At the r2SCAN meta-GGA level, Rb3CmO4 (space group P2/c) shows a spin splitting between the valence band edges of 1.05 eV and an absolute difference between majority- and minority-spin CBM energies of 1.98 eV.
According to r²SCAN+rVV10, K4(O2)Br3 (space group C2/c) has a spin splitting between the valence band edges of 0.45 eV and an absolute difference between majority- and minority-spin CBM energies of 2.34 eV.
At the r²SCAN+U level, Cs2KMn3F12 (space group C2/c) shows a spin splitting between the valence band edges of 2.37 eV and an absolute difference between majority- and minority-spin CBM energies of 1.84 eV.
At the r²SCAN+U+rVV10 level, Rb2KCrI6 (space group R-3) shows a spin splitting between the valence band edges of 0.07 eV and an absolute difference between majority- and minority-spin CBM energies of 1.88 eV.
At the r²SCAN+U level, Pb7Fe7F34 (space group P-1) shows a spin splitting between the valence band edges of 2.00 eV and an absolute difference between majority- and minority-spin CBM energies of 0.04 eV.
According to r²SCAN+U, Cu2O(SeO3) (space group P213) has a spin splitting between the valence band edges of 0.20 eV and an absolute difference between majority- and minority-spin CBM energies of 0.03 eV.
According to r²SCAN+U, Ba2CaCuSb2F14 (space group C2/c) has a spin splitting between the valence band edges of 0.00 eV and an absolute difference between majority- and minority-spin CBM energies of 2.50 eV.
At the r²SCAN+rVV10 level, FrEuSb (space group P4/nmm) shows a spin splitting between the valence band edges of 1.10 eV and an absolute difference between majority- and minority-spin CBM energies of 0.08 eV.